First-principles data

| Crystal | Case | Method | Remark | Result |
|---|---|---|---|---|
| Si(OEt)4 adsorbed on bare anatase TiO2(101) | coverage 0.52 per nm², reacted: split into SiC6H15O3 (on O and Ti) and C2H5O (on Ti), 1 Si-O bond opened | RPBE-D3//r²SCAN+rVV10 | not checked against measurements; other products may be lower | reactive adsorption energy from the gas (negative if exothermic) -1.97 eV |
| reaction IrCp(CO)2* → IrCp(CO)* + CO* on Si-terminated IrSi(011) (axes b < a < c) | - | harmonic transition-state theory on RPBE//rev-vdW-DF2 | - | log10 of the forward rate constant in s⁻¹ (200 °C) 13.0; log10 of the forward rate constant in s⁻¹ (300 °C) 13.1; log10 of the forward rate constant in s⁻¹ (400 °C) 13.1; log10 of the backward rate constant in s⁻¹ (300 °C, per site at unit coverages) 11.1; log10 of the reaction probability per collision from the gas (300 °C) -3.3 |
| InP (F-43m) with C on 1.56% of the P sites (3.1×10²⁰ cm⁻³) | periodic array of neutral dopants, at the undoped r2SCAN+rVV10 lattice, no spin-orbit coupling | TASK on r²SCAN geometries | not checked against measurements | dopant scattering potential for holes (rms matrix element times cell volume, between states 0.46 Å⁻¹ apart and 0.16 eV from the band edge) 24 eV Å³ |
| 4H-silicon carbide | defect pair of a B dopant on a Si site and a B dopant on a Si site (B_Si–B_Si), 4H polytype, charge -1, spin 1/2, on the hexagonal site of Si and the hexagonal site of Si, about C1 symmetry, nucleus: B with 3 C at 1.65 to 1.66 Å, part of the defect, 2.5 Å from the atom with the most spin | HSE06 | in a test radical the isotropic part was over 25% off the all-electron value | principal ¹¹B hyperfine value (smallest in size) 2.67 MHz; principal ¹¹B hyperfine value (middle in size) -6.87 MHz; principal ¹¹B hyperfine value (largest in size) -6.89 MHz; core-polarization part of the isotropic ¹¹B hyperfine coupling -1.96 MHz |